First-principles data

compound; symmetry; system; functional; remark; λ_e-ph; electron mean free path λ (300 K) [nm]
ordered Si0.5Sn0.5; I2_13; -; DFT-PBEsol; -; 0.936; 2.689
Ti2MoAl5; Pmm2; -; DFT-r2SCAN; -; 0.563; 4.394
intermetallic CuAl3; Pm-3m; -; DFT-r2SCAN; -; 0.430; 14.08
NbTiMo2Si4 (niobium titanium molybdenum silicide); Pm; -; DFT-r2SCAN; -; 0.468; 3.318
intermetallic Cu7Al; Fm-3m; -; DFT-PBEsol; -; 0.173; 24.32
intermetallic CaIn3; Pm-3m; -; DFT-r2SCAN; -; 0.535; 9.280
TiV2Ir; F-43m; -; DFT-r2SCAN; -; 0.231; 9.493
intermetallic SrRhZn; Imma; -; DFT-r2SCAN; -; 0.369; 5.718
HfCu4Ga; F-43m; -; DFT-r2SCAN; -; 0.924; 2.405
CuGeTe; Pmn2_1; -; DFT-r2SCAN; -; 0.688; 4.809
TiW2CN2; Cm; -; DFT-r2SCAN; doubtful; 0.067; 40.72
Rh2ZnAl; Fm-3m; -; DFT-r2SCAN; -; 0.103; 37.60
ZrNb3C4; Pm-3m; -; DFT-r2SCAN; -; 0.993; 3.346
intermetallic Ag5Al3; Cmmm; -; DFT-PBEsol; -; 0.275; 17.39
Zr2TaC3 (zirconium tantalum carbide); Immm; -; DFT-PBEsol; -; 0.469; 7.662
intermetallic Ru2PtNi; Cmmm; (100)-plane biaxial strain: +0.8%; DFT-r2SCAN; -; 0.731; 3.153